Calculated properties

According to hybrid DFT (HSE06), the (110) surface plane of AgScFr2Cl6 [Fm-3m, cubic] (t_film = 11.0 Å) has a specific surface energy of 0.17 J/m^2. According to hybrid DFT (HSE06), the (11-20) surface plane of NiCoLa2O6 [R-3, rhombohedral] (t_film = 5.4 Å) (remark: doubtful: it includes the strain energy of another functional's geometry) has a specific surface energy of 1.01 J/m^2. According to DFT (PBEsol), the (110) surface plane of AlIrTcTa [F-43m, cubic] (t_film = 8.7 Å) has a specific surface energy of 2.89 J/m^2. According to hybrid DFT (HSE06), the (11-20) surface plane of TlPbCsBr6 [P312, trigonal] (t_film = 3.8 Å) has a specific surface energy of 0.07 J/m^2. At the HISS level, the (010) surface plane of CuAu8Ge2 [C2/m, monoclinic] (t_film = 10.6 Å) (remark: doubtful: it includes the strain energy of another functional's geometry) shows a specific surface energy of 0.87 J/m^2. At the DFT (r2SCAN) level, the (11-20) surface plane of InBaGe [P3m1, trigonal] (t_film = 9.1 Å) shows a specific surface energy of 0.64 J/m^2. According to vdW-DF-cx, the (110) surface plane of AlIrZrMg [F-43m, cubic] (t_film = 11.3 Å) (remark: doubtful: it includes the strain energy of another functional's geometry) has a specific surface energy of 1.98 J/m^2. At the DFT (PBEsol) level, the (100) surface plane of AlCuNi2 [I-4m2, tetragonal] (t_film = 7.1 Å) shows a specific surface energy of 2.24 J/m^2. At the HSE12 level, the (010) surface plane of PtCaSi [Pnma, orthorhombic] (t_film = 6.5 Å) (remark: doubtful: it includes the strain energy of another functional's geometry) shows a specific surface energy of 1.07 J/m^2. According to hybrid DFT (HSE06), the (010) surface plane of Mo3WNb2 [Cmmm, orthorhombic] (t_film = 6.7 Å) (remark: doubtful: it includes the strain energy of another functional's geometry) has a specific surface energy of 3.33 J/m^2. According to PET-OMat-S (machine-learned potential), the (010) surface plane of cementite-type Cr3C (t_film = 13.2 Å) has a specific surface energy of 3.23 J/m^2. According to DFT (PBEsol), the (100) surface plane of AuKBr3 [C2/m, monoclinic] (t_film = 5.4 Å) has a specific surface energy of 0.14 J/m^2. At the vdW-DF-cx level, the (11-20) surface plane of AgIrLa2 [R-3m, rhombohedral] (t_film = 6.3 Å) (remark: doubtful: the cells may differ in a second way, such as a distortion that only some of them made, so their differences needn't come from the stated change) shows a specific surface energy of 1.26 J/m^2. According to hybrid DFT (HSE06), the (010) surface plane of SnHgAg2S3Te [Cm, monoclinic] (t_film = 8.2 Å) has a specific surface energy of 0.21 J/m^2. At the N12 level, the (10-10) surface plane of Nb3CN2 [P-62m, hexagonal] (t_film = 8.9 Å) (remark: doubtful: it includes the strain energy of another functional's geometry) shows a specific surface energy of 2.78 J/m^2. At the SCAN+rVV10 level, the (100) surface plane of Sn2Nb [I4/mcm, tetragonal] (t_film = 10.3 Å) (remark: doubtful: it includes the strain energy of another functional's geometry) shows a specific surface energy of 1.84 J/m^2. According to vdW-DF3-opt1, the (010) surface plane of Ti2CoS4 [C2/m, monoclinic] (t_film = 6.6 Å) (remark: doubtful: it includes the strain energy of another functional's geometry) has a specific surface energy of 1.13 J/m^2. At the DFT (r2SCAN) level, the (111) surface plane of AuSr6Ba2 [Fm-3m, cubic] (t_film = 7.0 Å) shows a specific surface energy of 0.32 J/m^2. At the hybrid DFT (HSE06) level, the (101) surface plane of Pd2Co3Fe5 [P4/mmm, tetragonal] (t_film = 5.4 Å) (remark: doubtful: it includes the strain energy of another functional's geometry) shows a specific surface energy of 2.21 J/m^2. At the hybrid DFT (HSE06) level, the (101) surface plane of Mo5Ta4Ti [P4/mmm, tetragonal] (t_film = 9.4 Å) (remark: doubtful: it includes the strain energy of another functional's geometry) shows a specific surface energy of 3.10 J/m^2. At the DFT (PBEsol) level, the (11-20) surface of BaSrCuGe [R3m] (10.8 Å film) shows a specific surface energy of 0.61 J/m^2. According to hybrid DFT (HSE06), the (110) surface plane of AlAuNb [I4mm, tetragonal] (t_film = 8.4 Å) (remark: doubtful: it includes the strain energy of another functional's geometry) has a specific surface energy of 1.63 J/m^2. At the DFT (PBEsol) level, the (11-20) surface plane of Cd4NaAs3 [R-3m, rhombohedral] (t_film = 6.7 Å) shows a specific surface energy of 0.54 J/m^2. At the DFT (LDA) level, the (11-20) surface of RbK4CuSb2 [R-3m] (11.8 Å film) (remark: doubtful: it includes the strain energy of another functional's geometry) shows a specific surface energy of 0.41 J/m^2.